Relaxed structures from a DFT study of the asymmetric 43.2° grain boundary (5 -8 4)/(-10 -2 1) (Σ35) in fcc Cu

They can include metastable forms and reference structures, such as a clean host or a free molecule. Learned potentials proposed many of the starting structures, and made any amorphous part.

A form of the boundary (Cu173), relaxed in r2SCAN:
173
Lattice="7.9954 0 -0.0056 3.9977 8.1929 -0.0003 -0.0321 -2.1893 30.7505" pbc="T T T"
Cu 5.997 4.096 0
Cu 7.615 6.07 0.199
Cu 9.191 7.999 0.356
Cu 6.789 1.741 0.471
Cu 8.404 3.711 0.656
Cu 10.001 5.677 0.917
Cu 11.598 7.606 1.084
Cu 1.197 1.344 1.195
Cu 2.767 3.295 1.373
Cu 4.397 5.262 1.6
Cu 6.014 7.241 1.783
Cu 3.596 0.972 1.94
Cu 5.175 2.898 2.039
Cu 6.815 4.893 2.233
Cu 8.402 6.855 2.499
Cu 6.001 0.576 2.608
Cu 7.609 2.531 2.684
Cu 9.184 4.507 2.964
Cu 10.8 6.41 3.236
Cu 0.416 0.187 3.373
Cu 1.984 2.095 3.479
Cu 3.528 4.038 3.608
Cu 5.235 6.07 3.824
Cu 2.803 -0.151 4.114
Cu 4.411 1.753 4.24
Cu 5.972 3.684 4.2
Cu 7.61 5.704 4.561
Cu 6.844 1.448 4.754
Cu 9.268 7.598 4.782
Cu 8.398 3.274 4.924
Cu 9.884 5.239 5.453
Cu 11.631 7.169 5.488
Cu 4.341 4.819 5.691
Cu 2.706 2.79 5.768
Cu 5.995 6.883 6.154
Cu 3.773 0.515 6.327
Cu 0.998 1.069 6.271
Cu 6.699 4.328 6.345
Cu 5.04 2.62 6.686
Cu 6.41 0.541 6.798
Cu 8.69 3.559 7.273
Cu 2.927 4.376 7.589
Cu 7.674 6.005 7.742
Cu 9.989 6.634 7.826
Cu 5.173 5.259 7.861
Cu 4.294 7.542 8.007
Cu 2.631 -0.011 8.319
Cu 4.958 0.866 8.553
Cu 7.593 1.69 8.558
Cu 2.082 2.32 8.759
Cu 4.428 3.198 9.064
Cu 6.844 3.982 9.073
Cu 9.206 4.764 9.361
Cu 3.556 5.61 9.613
Cu 5.988 6.346 9.794
Cu 8.375 7.078 9.876
Cu 6.737 -0.277 9.975
Cu 1.12 0.466 10.217
Cu 3.525 1.225 10.45
Cu 5.998 2.036 10.547
Cu 8.389 2.8 10.696
Cu 2.777 3.584 10.914
Cu 5.197 4.377 11.097
Cu 7.585 5.129 11.27
Cu 9.959 5.946 11.471
Cu 4.356 6.737 11.654
Cu 2.775 -0.702 11.827
Cu 5.18 0.084 11.966
Cu 7.558 0.863 12.143
Cu 1.951 1.639 12.331
Cu 4.377 2.422 12.484
Cu 6.783 3.191 12.655
Cu 9.173 3.972 12.832
Cu 3.572 4.76 13.01
Cu 5.972 5.537 13.191
Cu 8.367 6.32 13.374
Cu 10.764 7.107 13.557
Cu 1.172 -0.306 13.731
Cu 3.576 0.477 13.894
Cu 5.968 1.254 14.072
Cu 8.363 2.032 14.25
Cu 2.774 2.811 14.412
Cu 5.175 3.588 14.578
Cu 7.57 4.367 14.757
Cu 9.965 5.147 14.933
Cu 4.371 5.928 15.108
Cu 6.77 6.712 15.287
Cu 5.169 -0.699 15.465
Cu 7.568 0.086 15.643
Cu 1.975 0.866 15.818
Cu 4.37 1.646 15.995
Cu 6.764 2.426 16.173
Cu 9.166 3.203 16.339
Cu 3.577 3.981 16.501
Cu 5.971 4.759 16.679
Cu 8.363 5.536 16.857
Cu 10.768 6.319 17.02
Cu 1.176 -1.094 17.194
Cu 3.572 -0.307 17.377
Cu 5.967 0.476 17.56
Cu 8.367 1.253 17.741
Cu 2.767 2.041 17.919
Cu 5.157 2.823 18.096
Cu 7.562 3.592 18.267
Cu 9.988 4.375 18.42
Cu 4.382 5.15 18.608
Cu 6.759 5.929 18.785
Cu 9.164 6.715 18.925
Cu 7.583 -0.723 19.098
Cu 1.981 0.067 19.28
Cu 4.354 0.885 19.481
Cu 6.742 1.636 19.654
Cu 9.162 2.429 19.838
Cu 3.55 3.213 20.055
Cu 5.941 3.978 20.204
Cu 8.415 4.788 20.301
Cu 10.82 5.548 20.534
Cu 5.202 6.291 20.776
Cu 3.564 -1.065 20.875
Cu 5.952 -0.333 20.957
Cu 8.384 0.403 21.138
Cu 2.734 1.249 21.39
Cu 5.095 2.031 21.678
Cu 7.512 2.815 21.687
Cu 9.858 3.693 21.992
Cu 4.347 4.323 22.193
Cu 6.982 5.147 22.198
Cu 9.309 6.024 22.432
Cu 7.645 -1.529 22.744
Cu 1.95 -0.621 22.926
Cu 6.766 0.754 22.89
Cu 4.265 0.008 23.01
Cu 9.012 1.637 23.162
Cu 3.25 2.454 23.478
Cu 5.529 5.472 23.953
Cu 6.9 3.393 24.065
Cu 5.24 1.685 24.407
Cu 8.166 5.498 24.424
Cu 10.941 4.945 24.48
Cu 5.944 -0.869 24.597
Cu 9.233 3.223 24.983
Cu 7.599 1.195 25.06
Cu 0.308 -1.156 25.264
Cu 2.055 0.774 25.298
Cu 3.541 2.739 25.828
Cu 2.671 -1.585 25.969
Cu 5.095 4.566 25.998
Cu 4.329 0.309 26.19
Cu 7.528 4.26 26.511
Cu 5.967 2.329 26.551
Cu 9.136 6.164 26.637
Cu 6.704 -0.057 26.927
Cu 8.411 1.975 27.143
Cu 9.956 3.918 27.272
Cu 11.523 5.826 27.378
Cu 1.14 -0.397 27.515
Cu 2.756 1.507 27.787
Cu 4.33 3.482 28.067
Cu 5.938 5.438 28.143
Cu 3.537 -0.841 28.253
Cu 5.124 1.12 28.518
Cu 6.764 3.115 28.712
Cu 8.343 5.041 28.811
Cu 5.926 -1.228 28.968
Cu 7.542 0.751 29.151
Cu 9.172 2.719 29.379
Cu 10.742 4.669 29.556
Cu 0.341 -1.593 29.667
Cu 1.938 0.336 29.834
Cu 3.535 2.302 30.096
Cu 5.151 4.272 30.28
Cu 2.748 -1.986 30.395
Cu 4.324 -0.057 30.552

A form of the boundary (Cu173), relaxed in r2SCAN:
173
Lattice="7.9954 0 0.0054 3.9977 8.1929 -0.0023 -2.6286 1.1557 30.6917" pbc="T T T"
Cu 5.997 4.096 0
Cu 7.585 6.03 0.14
Cu 9.192 7.994 0.353
Cu 6.804 1.763 0.575
Cu 8.404 3.707 0.744
Cu 9.979 5.639 0.85
Cu 11.591 7.601 1.028
Cu 1.206 1.379 1.232
Cu 2.807 3.335 1.414
Cu 4.393 5.26 1.517
Cu 5.996 7.209 1.699
Cu 3.603 0.98 1.925
Cu 5.209 2.926 2.138
Cu 6.792 4.846 2.253
Cu 8.37 6.805 2.398
Cu 6.003 0.574 2.632
Cu 7.615 2.553 2.891
Cu 9.202 4.476 3.056
Cu 10.762 6.408 3.081
Cu 0.418 0.196 3.272
Cu 2.014 2.184 3.487
Cu 3.625 4.134 3.666
Cu 5.2 6.017 3.75
Cu 6.789 8.013 3.987
Cu 4.409 1.714 4.209
Cu 6.014 3.679 4.454
Cu 7.559 5.594 4.466
Cu 9.119 7.55 4.644
Cu 6.836 1.317 4.91
Cu 3.564 7.146 5.234
Cu 9.995 5.286 5.414
Cu 1.23 1.088 5.51
Cu 8.342 3.433 5.479
Cu 2.91 2.987 5.667
Cu 5.937 6.824 5.932
Cu 4.479 4.914 5.965
Cu 5.258 2.358 6.438
Cu 3.432 0.597 6.605
Cu 8.11 6.344 6.644
Cu 9.874 8.127 6.822
Cu 7.446 1.979 7.335
Cu 4.349 7.958 7.282
Cu 6.592 4.357 7.488
Cu 1.804 2.379 7.626
Cu 3.954 3.596 7.878
Cu 9.19 4.725 7.917
Cu 3.349 5.947 8.111
Cu 6.029 6.649 8.393
Cu 8.389 7.443 8.703
Cu 10.703 8.284 9.02
Cu 3.509 1.494 9.139
Cu 1.126 0.762 9.225
Cu 5.816 2.409 9.165
Cu 8.207 3.062 9.471
Cu 2.595 3.859 9.749
Cu 5.081 4.711 9.736
Cu 7.521 5.385 9.887
Cu 9.891 6.191 10.171
Cu 4.305 6.961 10.346
Cu 6.736 7.737 10.573
Cu 5.083 0.416 10.783
Cu -0.526 1.211 11
Cu 1.916 1.944 11.149
Cu 4.303 2.735 11.217
Cu 6.653 3.508 11.381
Cu 1.046 4.264 11.602
Cu 3.494 5.046 11.753
Cu 5.902 5.807 11.901
Cu 8.298 6.59 12.101
Cu 2.694 7.388 12.277
Cu 5.096 8.16 12.455
Cu 3.497 0.764 12.667
Cu 5.879 1.565 12.856
Cu 0.29 2.34 13.03
Cu 2.703 3.115 13.182
Cu 5.09 3.885 13.339
Cu 7.475 4.658 13.513
Cu 1.892 5.438 13.675
Cu 4.297 6.218 13.84
Cu 6.692 6.996 14.02
Cu 9.091 7.781 14.207
Cu 3.493 8.564 14.382
Cu 1.893 1.154 14.566
Cu 4.289 1.939 14.759
Cu 6.688 2.721 14.936
Cu 1.098 3.501 15.101
Cu 3.498 4.278 15.263
Cu 5.887 5.052 15.431
Cu 8.287 5.829 15.594
Cu 2.697 6.609 15.758
Cu 5.096 7.391 15.935
Cu 7.492 8.176 16.128
Cu 5.892 0.766 16.313
Cu 0.294 1.549 16.487
Cu 2.693 2.334 16.675
Cu 5.088 3.112 16.854
Cu 7.493 3.892 17.019
Cu 1.91 4.672 17.181
Cu 4.295 5.445 17.355
Cu 6.682 6.215 17.513
Cu 9.095 6.99 17.664
Cu 3.507 7.765 17.838
Cu 5.888 8.566 18.027
Cu 4.289 1.169 18.239
Cu 6.691 1.942 18.417
Cu 1.087 2.739 18.594
Cu 3.483 3.523 18.793
Cu 5.891 4.284 18.941
Cu 8.34 5.066 19.092
Cu 2.732 5.822 19.313
Cu 5.082 6.595 19.477
Cu 7.469 7.385 19.545
Cu 1.916 8.119 19.689
Cu 4.302 8.914 19.911
Cu 2.649 1.593 20.121
Cu 5.08 2.369 20.348
Cu -0.506 3.139 20.523
Cu 1.864 3.945 20.807
Cu 6.79 5.471 20.945
Cu 4.304 4.619 20.958
Cu 1.178 6.268 21.223
Cu 3.57 6.92 21.529
Cu 8.259 8.568 21.469
Cu 5.876 7.836 21.555
Cu -1.318 1.046 21.674
Cu 0.997 1.887 21.992
Cu 3.356 2.681 22.301
Cu 6.036 3.383 22.584
Cu 0.196 4.605 22.777
Cu 5.431 5.734 22.816
Cu 7.581 6.951 23.068
Cu 2.793 4.973 23.206
Cu 5.037 1.372 23.412
Cu 1.939 7.351 23.359
Cu -0.489 1.203 23.872
Cu 1.275 2.985 24.051
Cu 5.953 8.733 24.089
Cu 4.127 6.972 24.256
Cu 4.907 4.416 24.73
Cu 3.448 2.506 24.762
Cu 6.475 6.343 25.027
Cu 1.043 5.897 25.215
Cu 8.155 8.242 25.184
Cu -0.61 4.044 25.28
Cu 5.821 2.184 25.46
Cu 2.549 8.013 25.784
Cu 0.266 1.78 26.051
Cu 1.826 3.736 26.228
Cu 3.371 5.651 26.24
Cu 4.976 7.616 26.485
Cu 2.596 1.317 26.707
Cu 4.185 3.313 26.944
Cu 5.76 5.196 27.028
Cu 7.371 7.145 27.207
Cu 8.967 9.134 27.422
Cu -1.377 2.922 27.613
Cu 0.183 4.853 27.638
Cu 1.77 6.776 27.803
Cu 3.382 8.755 28.062
Cu 1.015 2.525 28.296
Cu 2.593 4.484 28.442
Cu 4.176 6.404 28.557
Cu 5.782 8.35 28.77
Cu 3.389 2.121 28.996
Cu 4.992 4.07 29.177
Cu 6.578 5.995 29.28
Cu 8.179 7.951 29.462
Cu -2.206 1.729 29.666
Cu -0.594 3.691 29.844
Cu 0.981 5.623 29.95
Cu 2.581 7.567 30.119
Cu 0.193 1.336 30.341
Cu 1.8 3.3 30.554

A form of the boundary (Cu175), relaxed in r2SCAN:
175
Lattice="7.9954 0 -0.0042 3.9977 8.1929 -0.0092 -0.2365 -3.0743 31.0488" pbc="T T T"
Cu 5.997 4.096 0
Cu 7.612 6.073 0.192
Cu 9.195 8.012 0.328
Cu 6.784 1.742 0.451
Cu 8.394 3.703 0.664
Cu 10.005 5.673 0.897
Cu 11.602 7.613 1.086
Cu 1.188 1.331 1.188
Cu 2.77 3.296 1.358
Cu 4.405 5.263 1.601
Cu 6.015 7.243 1.853
Cu 3.599 0.966 1.99
Cu 5.162 2.899 2.036
Cu 6.813 4.887 2.231
Cu 8.41 6.876 2.436
Cu 6.015 0.622 2.6
Cu 7.59 2.507 2.695
Cu 9.182 4.509 2.948
Cu 10.803 6.403 3.17
Cu 0.409 0.174 3.405
Cu 1.952 2.085 3.409
Cu 3.516 4.045 3.598
Cu 5.23 6.009 3.872
Cu 5.953 3.643 4.188
Cu 2.734 -0.065 4.437
Cu 4.387 1.781 4.354
Cu 7.62 5.787 4.46
Cu 9.299 7.679 4.616
Cu 6.863 1.409 4.905
Cu 8.319 3.319 4.883
Cu 11.642 7.054 5.399
Cu 2.501 2.849 5.586
Cu 9.811 5.292 5.564
Cu 4.265 4.628 5.775
Cu 6.735 4.47 6.232
Cu 5.833 6.682 6.292
Cu 0.98 0.868 6.44
Cu 8.186 7.091 6.578
Cu 6.338 0.11 6.831
Cu 3.581 1.244 6.876
Cu 5.739 2.461 7.059
Cu 8.412 3.161 7.343
Cu 2.775 3.951 7.651
Cu 5.09 4.797 7.972
Cu 9.892 6.2 8.089
Cu 4.203 7.118 8.122
Cu 7.506 5.472 8.175
Cu 2.595 -0.421 8.426
Cu 4.98 0.371 8.705
Cu 7.462 1.226 8.692
Cu 1.907 1.899 8.84
Cu 4.28 2.703 9.12
Cu 6.687 3.476 9.297
Cu 9.116 4.251 9.523
Cu 3.465 5.12 9.734
Cu 5.852 5.919 9.952
Cu 8.296 6.651 10.1
Cu 6.687 -0.75 10.171
Cu 1.04 0.025 10.34
Cu 3.427 0.78 10.558
Cu 5.874 1.56 10.709
Cu 8.282 2.322 10.855
Cu 2.682 3.103 11.05
Cu 5.074 3.9 11.228
Cu 7.474 4.674 11.408
Cu 9.873 5.47 11.618
Cu 4.261 6.271 11.807
Cu 2.671 -1.146 11.981
Cu 5.084 -0.369 12.134
Cu 7.469 0.403 12.3
Cu 1.859 1.176 12.474
Cu 4.271 1.954 12.635
Cu 6.675 2.732 12.799
Cu 9.069 3.508 12.972
Cu 3.473 4.292 13.156
Cu 5.871 5.074 13.333
Cu 8.267 5.859 13.515
Cu 10.665 6.645 13.705
Cu 1.074 -0.765 13.884
Cu 3.477 0.016 14.053
Cu 5.873 0.797 14.226
Cu 8.266 1.574 14.398
Cu 2.671 2.348 14.56
Cu 5.073 3.125 14.725
Cu 7.469 3.905 14.899
Cu 9.864 4.685 15.074
Cu 4.271 5.466 15.252
Cu 6.671 6.25 15.433
Cu 5.07 -1.159 15.613
Cu 7.47 -0.375 15.794
Cu 1.876 0.407 15.972
Cu 4.272 1.186 16.147
Cu 6.667 1.966 16.321
Cu 9.069 2.743 16.486
Cu 3.474 3.518 16.648
Cu 5.868 4.295 16.82
Cu 8.264 5.075 16.993
Cu 10.667 5.857 17.162
Cu 1.076 -1.554 17.341
Cu 3.474 -0.767 17.531
Cu 5.87 0.017 17.713
Cu 8.268 0.8 17.89
Cu 2.671 1.583 18.074
Cu 5.065 2.36 18.247
Cu 7.469 3.137 18.411
Cu 9.881 3.916 18.572
Cu 4.271 4.688 18.746
Cu 6.656 5.461 18.911
Cu 9.069 6.237 19.065
Cu 7.48 -1.18 19.239
Cu 1.867 -0.378 19.428
Cu 4.266 0.418 19.638
Cu 6.667 1.192 19.818
Cu 9.058 1.988 19.996
Cu 3.458 2.77 20.191
Cu 5.866 3.531 20.337
Cu 8.313 4.312 20.488
Cu 10.7 5.067 20.706
Cu 3.445 -1.56 20.946
Cu 5.054 5.842 20.875
Cu 5.888 -0.827 21.094
Cu 8.275 -0.029 21.312
Cu 2.625 0.84 21.523
Cu 5.053 1.616 21.749
Cu 7.461 2.389 21.926
Cu 9.833 3.193 22.206
Cu 6.761 4.72 22.341
Cu 4.278 3.866 22.354
Cu 9.146 5.513 22.62
Cu 7.537 -2.026 22.924
Cu 4.235 -0.38 22.871
Cu 1.848 -1.108 22.957
Cu 6.65 0.294 23.074
Cu 8.966 1.141 23.395
Cu 3.329 1.93 23.702
Cu 6.002 2.631 23.987
Cu 8.16 3.847 24.17
Cu 5.402 4.982 24.215
Cu 3.555 -1.999 24.468
Cu 10.76 4.223 24.606
Cu 5.907 -1.59 24.754
Cu 5.006 0.621 24.814
Cu 7.475 0.464 25.271
Cu 1.929 -0.2 25.482
Cu 9.24 2.243 25.46
Cu 0.099 -1.963 25.647
Cu 4.878 3.683 26.141
Cu 3.422 1.772 26.163
Cu 2.441 -2.587 26.43
Cu 4.121 -0.695 26.586
Cu 9.006 5.156 26.609
Cu 7.353 3.311 26.692
Cu 5.788 1.449 26.858
Cu 6.511 -0.918 27.174
Cu 8.225 1.047 27.448
Cu 9.788 3.006 27.637
Cu 11.332 4.918 27.641
Cu 0.937 -1.311 27.876
Cu 2.558 0.582 28.098
Cu 4.151 2.585 28.351
Cu 5.726 4.47 28.445
Cu 3.33 -1.784 28.61
Cu 4.927 0.205 28.815
Cu 6.579 2.193 29.01
Cu 8.141 4.126 29.056
Cu 5.725 -2.152 29.193
Cu 7.336 -0.171 29.445
Cu 8.971 1.795 29.688
Cu 10.553 3.761 29.858
Cu 0.138 -2.521 29.96
Cu 1.736 -0.582 30.149
Cu 3.346 1.389 30.382
Cu 4.956 3.35 30.595
Cu 2.546 -2.92 30.718
Cu 4.128 -0.981 30.854

A form of the boundary (Cu177), relaxed in r2SCAN:
177
Lattice="7.9954 0 -0.0027 3.9977 8.1929 0.0042 -3.4136 -1.4109 31.4022" pbc="T T T"
Cu 5.997 4.096 0
Cu 7.608 6.069 0.179
Cu 9.197 8.009 0.328
Cu 6.79 1.751 0.466
Cu 8.398 3.706 0.664
Cu 10.001 5.672 0.887
Cu 11.6 7.611 1.075
Cu 1.191 1.342 1.211
Cu 2.776 3.296 1.376
Cu 4.394 5.262 1.596
Cu 6.006 7.239 1.826
Cu 3.599 0.97 1.976
Cu 5.171 2.911 2.056
Cu 6.803 4.883 2.22
Cu 8.405 6.867 2.429
Cu 6.018 0.62 2.593
Cu 7.6 2.522 2.72
Cu 9.188 4.492 2.94
Cu 10.793 6.415 3.173
Cu 0.403 0.189 3.395
Cu 1.975 2.095 3.464
Cu 3.527 4.058 3.624
Cu 5.215 6.028 3.852
Cu 2.769 -0.133 4.243
Cu 5.978 3.665 4.229
Cu 4.4 1.79 4.294
Cu 7.613 5.711 4.428
Cu 9.268 7.691 4.621
Cu 6.848 1.425 4.889
Cu 8.38 3.284 4.943
Cu 9.9 5.248 5.41
Cu 3.635 7.112 5.415
Cu 2.617 2.829 5.699
Cu 4.311 4.72 5.78
Cu 5.887 6.767 6.234
Cu 6.767 4.475 6.298
Cu 0.95 0.937 6.39
Cu 3.57 0.833 6.518
Cu 8.285 6.779 6.534
Cu 6.266 0.186 6.819
Cu 5.337 2.546 6.822
Cu 8.48 3.225 7.381
Cu 2.799 4.105 7.662
Cu 5.112 4.893 7.987
Cu 4.216 7.205 8.071
Cu 9.912 6.31 8.184
Cu 7.518 5.473 8.276
Cu 6.624 7.775 8.405
Cu 4.922 0.506 8.669
Cu 7.466 1.286 8.654
Cu 1.973 1.925 8.777
Cu 4.276 2.819 9.138
Cu 6.675 3.493 9.279
Cu 9.161 4.294 9.546
Cu 3.493 5.215 9.762
Cu 5.86 5.989 9.982
Cu 8.313 6.753 10.12
Cu 10.7 7.552 10.173
Cu 1.063 0.094 10.314
Cu 3.431 0.859 10.561
Cu 5.87 1.631 10.704
Cu 0.297 2.375 10.833
Cu 2.698 3.17 11.064
Cu 5.09 3.973 11.242
Cu 7.493 4.738 11.389
Cu 1.893 5.554 11.622
Cu 4.272 6.359 11.823
Cu 6.683 7.125 11.991
Cu 5.1 -0.288 12.15
Cu -0.51 0.482 12.299
Cu 1.868 1.248 12.476
Cu 4.284 2.029 12.647
Cu 6.69 2.804 12.799
Cu 1.083 3.581 12.965
Cu 3.486 4.369 13.159
Cu 5.887 5.146 13.329
Cu 8.279 5.928 13.51
Cu 2.682 6.722 13.713
Cu 5.084 7.504 13.893
Cu 3.489 0.093 14.059
Cu 5.891 0.876 14.232
Cu 0.286 1.651 14.403
Cu 2.683 2.427 14.565
Cu 5.087 3.206 14.737
Cu 7.483 3.98 14.904
Cu 1.882 4.757 15.074
Cu 4.283 5.538 15.256
Cu 6.68 6.319 15.428
Cu 9.079 7.104 15.606
Cu -0.51 -0.301 15.796
Cu 1.888 0.484 15.974
Cu 4.286 1.265 16.146
Cu 6.687 2.046 16.328
Cu 1.086 2.824 16.498
Cu 3.482 3.598 16.665
Cu 5.886 4.376 16.837
Cu 8.283 5.153 16.999
Cu 2.678 5.928 17.17
Cu 5.08 6.711 17.343
Cu 3.485 -0.701 17.509
Cu 5.887 0.081 17.689
Cu 0.29 0.875 17.892
Cu 2.681 1.657 18.073
Cu 5.083 2.435 18.243
Cu 7.486 3.223 18.437
Cu 1.879 3.999 18.603
Cu 4.285 4.774 18.755
Cu 6.701 5.555 18.926
Cu 9.079 6.321 19.103
Cu 3.469 7.091 19.252
Cu 1.886 -0.322 19.411
Cu 4.296 0.445 19.579
Cu 6.676 1.25 19.78
Cu 1.075 2.065 20.013
Cu 3.479 2.831 20.16
Cu 5.871 3.633 20.338
Cu 8.272 4.429 20.569
Cu 2.699 5.172 20.698
Cu 5.137 5.945 20.841
Cu 7.506 6.709 21.088
Cu -2.132 -0.748 21.229
Cu 0.256 0.05 21.282
Cu 2.709 0.814 21.42
Cu 5.076 1.589 21.64
Cu -0.592 2.51 21.856
Cu 1.894 3.311 22.123
Cu 4.293 3.984 22.264
Cu 6.596 4.878 22.625
Cu 1.103 5.518 22.748
Cu 3.647 6.297 22.733
Cu 1.945 -0.972 22.997
Cu 1.051 1.331 23.126
Cu -1.343 0.493 23.218
Cu 4.353 -0.402 23.331
Cu 3.456 1.91 23.415
Cu 5.77 2.698 23.74
Cu 0.088 3.579 24.021
Cu 3.232 4.257 24.58
Cu 2.303 6.617 24.583
Cu 0.284 0.024 24.868
Cu 4.999 5.971 24.884
Cu 7.619 5.866 25.012
Cu 1.802 2.329 25.104
Cu 2.682 0.036 25.168
Cu 4.258 2.083 25.622
Cu 5.952 3.974 25.703
Cu 4.934 -0.308 25.987
Cu -1.331 1.555 25.992
Cu 0.189 3.519 26.459
Cu 1.721 5.379 26.513
Cu -0.699 -0.887 26.781
Cu 0.955 1.092 26.974
Cu 4.169 5.014 27.108
Cu 2.591 3.139 27.173
Cu 5.8 6.936 27.159
Cu 3.354 0.775 27.55
Cu 5.042 2.746 27.778
Cu 6.594 4.708 27.938
Cu 8.166 6.614 28.007
Cu -2.224 0.388 28.229
Cu -0.619 2.311 28.462
Cu 0.969 4.281 28.682
Cu 2.551 6.183 28.809
Cu 0.164 -0.064 28.973
Cu 1.766 1.921 29.182
Cu 3.398 3.893 29.346
Cu 4.97 5.833 29.426
Cu 2.562 -0.436 29.576
Cu 4.175 1.541 29.806
Cu 5.793 3.507 30.026
Cu 7.378 5.462 30.191
Cu 4.964 -0.808 30.324
Cu -1.432 1.131 30.515
Cu 0.171 3.097 30.738
Cu 1.778 5.053 30.936
Cu -0.628 -1.206 31.074
Cu 0.961 0.734 31.223

A form of the boundary (Cu175), relaxed in r2SCAN:
175
Lattice="7.9954 0 -0.0036 3.9977 8.1929 -0.0044 -0.224 -2.9096 31.0521" pbc="T T T"
Cu 5.997 4.096 0
Cu 7.608 6.069 0.178
Cu 9.197 8.009 0.327
Cu 6.791 1.752 0.467
Cu 8.398 3.707 0.664
Cu 10.001 5.672 0.886
Cu 11.599 7.611 1.074
Cu 1.19 1.342 1.213
Cu 2.775 3.296 1.377
Cu 4.393 5.262 1.596
Cu 6.005 7.239 1.824
Cu 3.597 0.971 1.977
Cu 5.17 2.912 2.057
Cu 6.801 4.883 2.219
Cu 8.404 6.867 2.428
Cu 6.017 0.621 2.591
Cu 7.599 2.525 2.721
Cu 9.187 4.493 2.94
Cu 10.792 6.416 3.173
Cu 0.401 0.191 3.394
Cu 1.973 2.096 3.468
Cu 3.525 4.059 3.624
Cu 5.213 6.03 3.852
Cu 2.768 -0.135 4.235
Cu 5.976 3.667 4.231
Cu 4.397 1.791 4.292
Cu 7.61 5.71 4.428
Cu 9.266 7.692 4.62
Cu 6.845 1.428 4.887
Cu 8.378 3.287 4.946
Cu 9.899 5.251 5.404
Cu 11.627 7.118 5.417
Cu 2.618 2.833 5.704
Cu 4.308 4.729 5.78
Cu 5.884 6.774 6.233
Cu 6.761 4.478 6.302
Cu 0.946 0.945 6.392
Cu 3.564 0.826 6.505
Cu 8.284 6.776 6.531
Cu 6.26 0.195 6.819
Cu 5.316 2.553 6.813
Cu 8.479 3.236 7.383
Cu 2.793 4.121 7.662
Cu 5.107 4.905 7.988
Cu 4.21 7.216 8.072
Cu 9.906 6.325 8.188
Cu 7.512 5.484 8.278
Cu 2.62 -0.407 8.404
Cu 4.913 0.522 8.665
Cu 7.461 1.297 8.653
Cu 1.971 1.937 8.776
Cu 4.27 2.834 9.139
Cu 6.669 3.504 9.279
Cu 9.155 4.307 9.547
Cu 3.487 5.229 9.764
Cu 5.855 6.002 9.983
Cu 8.307 6.767 10.12
Cu 6.697 -0.626 10.174
Cu 1.057 0.107 10.315
Cu 3.425 0.872 10.56
Cu 5.863 1.644 10.702
Cu 8.288 2.387 10.83
Cu 2.692 3.184 11.064
Cu 5.084 3.987 11.244
Cu 7.488 4.753 11.391
Cu 9.882 5.569 11.623
Cu 4.267 6.374 11.823
Cu 2.68 -1.053 11.991
Cu 5.094 -0.273 12.15
Cu 7.479 0.497 12.3
Cu 1.861 1.262 12.476
Cu 4.277 2.041 12.643
Cu 6.686 2.816 12.793
Cu 9.073 3.595 12.963
Cu 3.479 4.384 13.159
Cu 5.883 5.163 13.331
Cu 8.274 5.945 13.513
Cu 10.671 6.739 13.715
Cu 1.081 -0.673 13.894
Cu 3.484 0.108 14.061
Cu 5.883 0.89 14.233
Cu 8.274 1.664 14.404
Cu 2.677 2.439 14.561
Cu 5.081 3.216 14.724
Cu 7.476 3.992 14.897
Cu 9.869 4.773 15.071
Cu 4.279 5.556 15.252
Cu 6.68 6.34 15.434
Cu 5.075 -1.066 15.617
Cu 7.476 -0.282 15.799
Cu 1.886 0.5 15.98
Cu 4.279 1.282 16.154
Cu 6.674 2.058 16.327
Cu 9.078 2.834 16.491
Cu 3.481 3.609 16.647
Cu 5.872 4.384 16.818
Cu 8.271 5.165 16.99
Cu 10.674 5.946 17.157
Cu 1.084 -1.465 17.336
Cu 3.481 -0.672 17.538
Cu 5.872 0.11 17.72
Cu 8.276 0.889 17.892
Cu 2.682 1.679 18.088
Cu 5.069 2.457 18.258
Cu 7.478 3.232 18.408
Cu 9.894 4.012 18.575
Cu 4.276 4.777 18.751
Cu 6.661 5.547 18.901
Cu 9.075 6.326 19.06
Cu 7.488 -1.1 19.228
Cu 1.873 -0.295 19.428
Cu 4.267 0.521 19.66
Cu 6.671 1.286 19.807
Cu 9.063 2.089 19.987
Cu 3.467 2.886 20.221
Cu 5.892 3.63 20.349
Cu 8.33 4.402 20.491
Cu 10.698 5.167 20.736
Cu 3.448 -1.494 20.931
Cu 5.058 5.9 20.877
Cu 5.9 -0.728 21.068
Cu 8.268 0.045 21.287
Cu 2.6 0.966 21.504
Cu 5.086 1.769 21.773
Cu 7.485 2.439 21.912
Cu 9.784 3.337 22.275
Cu 4.294 3.977 22.398
Cu 6.842 4.752 22.386
Cu 9.135 5.68 22.647
Cu 4.243 -0.21 22.773
Cu 1.849 -1.051 22.863
Cu 7.545 -1.942 22.979
Cu 6.648 0.369 23.063
Cu 8.962 1.152 23.389
Cu 3.276 2.038 23.668
Cu 6.439 2.72 24.238
Cu 5.495 5.079 24.232
Cu 3.471 -1.503 24.52
Cu 8.191 4.448 24.546
Cu 4.994 0.796 24.75
Cu 10.809 4.329 24.659
Cu 5.871 -1.501 24.818
Cu 7.447 0.544 25.271
Cu 9.137 2.44 25.347
Cu 0.128 -1.845 25.634
Cu 1.856 0.023 25.647
Cu 3.377 1.987 26.105
Cu 4.91 3.846 26.164
Cu 2.489 -2.418 26.431
Cu 4.145 -0.437 26.624
Cu 5.779 1.606 26.82
Cu 7.358 3.483 26.759
Cu 8.987 5.409 26.816
Cu 6.542 -0.757 27.199
Cu 8.23 1.214 27.427
Cu 9.782 3.177 27.583
Cu 11.354 5.083 27.657
Cu 0.963 -1.143 27.878
Cu 2.568 0.78 28.111
Cu 4.156 2.749 28.33
Cu 5.738 4.653 28.46
Cu 3.351 -1.593 28.623
Cu 4.954 0.39 28.832
Cu 6.585 2.362 28.994
Cu 8.158 4.303 29.074
Cu 5.75 -1.965 29.227
Cu 7.362 0.011 29.455
Cu 8.98 1.977 29.674
Cu 10.564 3.931 29.838
Cu 0.155 -2.337 29.977
Cu 1.754 -0.399 30.165
Cu 3.357 1.567 30.387
Cu 4.964 3.522 30.584
Cu 2.558 -2.735 30.724
Cu 4.147 -0.795 30.873
